First-principles data

When Sc$_{3}$RuGaAl$_{2}$Ge$_{2}$ in No. 38 is calculated with DFT (r2SCAN), the Ga 4p electron count per atom (filled states) is 2.3, the band center ε_4p − E$_{F}$ of occupied Ga states is -3.58 eV, the Al 3p electron count per atom (filled states) is 2.2, the band center ε_3p − E$_{F}$ of occupied Al states is -3.65 eV, the Ge 4s electron count per atom (filled states) is 1.3 and the band center ε_4s − E$_{F}$ of occupied Ge states is -9.21 eV.
We ran r²SCAN+rVV10 on Na$_{4}$Au$_{2}$BiSb in No. 38 and found that its Au 5d electron count per atom (filled states) is 9.8, its band center ε_5d − E$_{VBM}$ of occupied Au states is -4.00 eV, its Bi 6s electron count per atom (filled states) is 1.8, its band center ε_6s − E$_{VBM}$ of occupied Bi states is -10.60 eV, its Bi 6p electron count per atom (filled states) is 4.3 and its band center ε_6p − E$_{VBM}$ of occupied Bi states is -1.74 eV.